When Au₆ScY [Pmm2] is calculated with r2SCAN meta-GGA, the electrons per atom (filled shells, Y 4d) is 2.3, the band centre from the Fermi level (filled shells, Y 4d) is -3.23 eV, the electrons per atom (filled shells, Sc 3d) is 1.9, the band centre from the Fermi level (filled shells, Sc 3d) is -2.66 eV, the electrons per atom (filled shells, Au 5d) is 9.7 and the band centre from the Fermi level (filled shells, Au 5d) is -4.68 eV.
We ran r2SCAN meta-GGA on Ag₃SnY₄ [I4/mmm] and found that its electrons per atom (filled shells, Y 4d) is 2.1, its band centre from the Fermi level (filled shells, Y 4d) is -2.05 eV, its electrons per atom (filled shells, Ag 4d) is 9.7, its band centre from the Fermi level (filled shells, Ag 4d) is -5.20 eV, its electrons per atom (filled shells, Sn 5s) is 1.4 and its band centre from the Fermi level (filled shells, Sn 5s) is -7.80 eV.